monoclinic PtFeNa₄O₆ (space group C2) by r²SCAN+U → rms displacement of Na along the a axis at 298 K 0.099 Å, u_rms(Na) along b at 298 K 0.093 Å, rms thermal displacement of Na atoms parallel to c at 298 K 0.096 Å, rms displacement of Fe along the a axis at 298 K 0.069 Å, u_rms(Fe) along b at 298 K 0.068 Å, rms thermal displacement of Fe atoms parallel to c at 298 K 0.074 Å
MnGa2SeS3 (space group P1) by DFT-r2SCAN → rms displacement of Mn along the a axis at 298 K 0.110 Å, u_rms(Mn) along b at 298 K 0.106 Å, rms thermal displacement of Mn atoms parallel to c at 298 K 0.116 Å, rms displacement of Ga along the a axis at 298 K 0.103 Å, u_rms(Ga) along b at 298 K 0.103 Å, rms thermal displacement of Ga atoms parallel to c at 298 K 0.098 Å
monoclinic Li₂SeO₄·H₂O (space group P2₁) by DFT-r2SCAN → u_rms(Se) along b at 298 K 0.099 Å, rms thermal displacement of Se atoms parallel to c at 298 K 0.096 Å, rms displacement of O along the a axis at 298 K 0.144 Å, u_rms(O) along b at 298 K 0.140 Å, rms thermal displacement of O atoms parallel to c at 298 K 0.136 Å
tetragonal SnMgK₂Te₄ (space group I4̄2m) by r²SCAN+rVV10 → rms thermal displacement of Te atoms parallel to c at 298 K 0.129 Å, root mean square atomic displacement (Te, ⊥ c, 298 K) 0.127 Å
PtP2S6 (space group C2) by r²SCAN+rVV10 → rms displacement of Pt along the a axis at 298 K 0.072 Å, u_rms(Pt) along b at 298 K 0.073 Å, rms thermal displacement of Pt atoms parallel to c at 298 K 0.096 Å, rms displacement of P along the a axis at 298 K 0.081 Å, u_rms(P) along b at 298 K 0.082 Å, rms thermal displacement of P atoms parallel to c at 298 K 0.100 Å
GaAl2As3 (space group Cc) by DFT-r2SCAN → rms displacement of Ga along the a axis at 298 K 0.091 Å, u_rms(Ga) along b at 298 K 0.090 Å, rms thermal displacement of Ga atoms parallel to c at 298 K 0.090 Å, rms displacement of Al along the a axis at 298 K 0.089 Å, u_rms(Al) along b at 298 K 0.089 Å, rms thermal displacement of Al atoms parallel to c at 298 K 0.089 Å
trigonal RhFeBaO₆ (space group P312) by r²SCAN+U → rms thermal displacement of Ba atoms parallel to c at 298 K 0.082 Å, root mean square atomic displacement (Ba, ⊥ c, 298 K) 0.105 Å, rms thermal displacement of Fe atoms parallel to c at 298 K 0.086 Å, root mean square atomic displacement (Fe, ⊥ c, 298 K) 0.070 Å, rms thermal displacement of Rh atoms parallel to c at 298 K 0.084 Å, root mean square atomic displacement (Rh, ⊥ c, 298 K) 0.068 Å
monoclinic MgSO₄·H₂O (space group C2/c) by DFT-r2SCAN → rms displacement of S along the a axis at 298 K 0.071 Å, u_rms(S) along b at 298 K 0.077 Å, rms thermal displacement of S atoms parallel to c at 298 K 0.079 Å, rms displacement of O along the a axis at 298 K 0.093 Å, u_rms(O) along b at 298 K 0.107 Å, rms thermal displacement of O atoms parallel to c at 298 K 0.108 Å
Cd5TeS4 (space group R3m) by r²SCAN+rVV10 → rms thermal displacement of Cd atoms parallel to c at 298 K 0.147 Å, root mean square atomic displacement (Cd, ⊥ c, 298 K) 0.149 Å, rms thermal displacement of Te atoms parallel to c at 298 K 0.140 Å, root mean square atomic displacement (Te, ⊥ c, 298 K) 0.164 Å, rms thermal displacement of S atoms parallel to c at 298 K 0.130 Å, root mean square atomic displacement (S, ⊥ c, 298 K) 0.125 Å
orthorhombic K₂La(NO₃)₅·2H₂O (space group Fdd2) by DFT-r2SCAN → rms displacement of N along the a axis at 298 K 0.157 Å, u_rms(N) along b at 298 K 0.142 Å, rms thermal displacement of N atoms parallel to c at 298 K 0.147 Å, rms displacement of H along the a axis at 298 K 0.208 Å, u_rms(H) along b at 298 K 0.189 Å, rms thermal displacement of H atoms parallel to c at 298 K 0.213 Å
Mn2CrGeS6 (space group R3) by DFT-r2SCAN → rms thermal displacement of S atoms parallel to c at 298 K 0.091 Å, root mean square atomic displacement (S, ⊥ c, 298 K) 0.087 Å
monoclinic ZnMg₂Te₃ (space group Cc) by r²SCAN+rVV10 → rms displacement of Te along the a axis at 298 K 0.121 Å, u_rms(Te) along b at 298 K 0.120 Å, rms thermal displacement of Te atoms parallel to c at 298 K 0.122 Å